{"formula": "Ba/Mo co-substituted Pca2₁ ZrO2 (Ba on 3.12% of cation sites, Mo on 3.12% of cation sites)", "case": "relaxed lattice parameters and positions (zero stress), one Zr30BaMoO64 SQS, no configurational averaging", "xc": "r²SCAN+rVV10", "remark": "not checked against measurements; uncertain, as one strain is very soft", "arithmetic mean of the Voigt and Reuss bulk moduli [GPa]": 177, "Hill average of the shear modulus, μH [GPa]": 96}
{"formula": "Al/P co-substituted Pca2₁ HfO2 (Al on 3.12% of cation sites, P on 3.12% of cation sites)", "case": "relaxed lattice parameters and positions (zero stress), one Hf30AlPO64 SQS, no configurational averaging", "xc": "LDA", "remark": "not checked against measurements; a more distorted form of the stress-free polar phase is lower", "arithmetic mean of the Voigt and Reuss bulk moduli [GPa]": 213, "Hill average of the shear modulus, μH [GPa]": 104}
{"formula": "Y/V co-substituted Pca2₁ ZrO2 (Y on 6.25% of cation sites, V on 6.25% of cation sites)", "case": "relaxed lattice parameters and positions (zero stress), one Zr28Y2V2O64 SQS, no configurational averaging", "xc": "r2SCAN", "remark": "not checked against measurements; the polar phase is strongly distorted; uncertain, as one strain is very soft", "arithmetic mean of the Voigt and Reuss bulk moduli [GPa]": 177, "Hill average of the shear modulus, μH [GPa]": 68}
{"formula": "polar orthorhombic (Pca21) ZrO2 with Si on 3.12% of the cation sites and Ce on 3.12% of the cation sites", "case": "stress-free, one quasi-random Zr30SiCeO64 cell", "xc": "PBEsol", "remark": "not checked against measurements; uncertain, as one strain is very soft", "arithmetic mean of the Voigt and Reuss bulk moduli [GPa]": 196, "Hill average of the shear modulus, μH [GPa]": 92}
{"formula": "polar o-Hf0.75Zr0.25O2 with 12.5% of the cations replaced by Y and 3.12% of the O sites left vacant as compensation", "case": "relaxed lattice parameters and positions (zero stress), one Hf21Zr7Y4O62 SQS, no configurational averaging", "xc": "r2SCAN", "remark": "not checked against measurements", "arithmetic mean of the Voigt and Reuss bulk moduli [GPa]": 205, "Hill average of the shear modulus, μH [GPa]": 92}
{"formula": "charge-compensated Al/Ti co-doped polar orthorhombic Hf0.5Zr0.5O2 (Pca2_1) with Al on 6.25% and Ti on 3.12% of cation sites and vacancies on 1.56% of O sites", "case": "relaxed lattice parameters and positions (zero stress), one Zr15Hf14Al2TiO63 SQS, no configurational averaging", "xc": "HSE06", "remark": "not checked against measurements; uncertain, as one strain is very soft", "arithmetic mean of the Voigt and Reuss bulk moduli [GPa]": 184, "Hill average of the shear modulus, μH [GPa]": 83}
{"formula": "Sr/Ta co-substituted Pca2₁ HfO2 (Sr on 6.25% of cation sites, Ta on 12.5% of cation sites)", "case": "relaxed lattice parameters and positions (zero stress), one Hf26Ta4Sr2O64 SQS, no configurational averaging", "xc": "r²SCAN+rVV10", "remark": "not checked against measurements", "arithmetic mean of the Voigt and Reuss bulk moduli [GPa]": 209, "Hill average of the shear modulus, μH [GPa]": 105}
{"formula": "Si/Sn co-substituted Pca2₁ ZrO2 (Si on 3.12% of cation sites, Sn on 3.12% of cation sites)", "case": "relaxed lattice parameters and positions (zero stress), one Zr30SiSnO64 SQS, no configurational averaging", "xc": "r²SCAN+rVV10", "remark": "not checked against measurements", "arithmetic mean of the Voigt and Reuss bulk moduli [GPa]": 182, "Hill average of the shear modulus, μH [GPa]": 94}
{"formula": "Y/P co-substituted Pca2₁ Hf0.5Zr0.5O2 (Y on 3.12% of cation sites, P on 3.12% of cation sites)", "case": "relaxed lattice parameters and positions (zero stress), one Hf15Zr15YPO64 SQS, no configurational averaging", "xc": "LDA", "remark": "not checked against measurements", "arithmetic mean of the Voigt and Reuss bulk moduli [GPa]": 216, "Hill average of the shear modulus, μH [GPa]": 103}
{"formula": "P21/c monoclinic phase of HfO2 with Tb dopants at 6.25% of cation sites and charge-neutralizing O vacancies at 1.56% of sites", "case": "relaxed lattice parameters and positions (zero stress), one Hf30Tb2O63 SQS, no configurational averaging", "xc": "r²SCAN+rVV10", "remark": "not checked against measurements", "arithmetic mean of the Voigt and Reuss bulk moduli [GPa]": 197, "Hill average of the shear modulus, μH [GPa]": 97}